Simulation summary

Within r2SCAN+rVV10, the reaction Sb(CH3)3(g) → Sb(CH3)2* + CH3* (dissociative adsorption; Sb(CH3)2 goes to the P atom and CH3 to the In atom) at two bonded surface atoms (bare In and bare P) on clean InP(110) (1.47 nm² cell) is found to have a length of the newly formed Sb–P bond in the product of 2.54 Å and a length of the newly formed C–In bond in the product of 2.17 Å.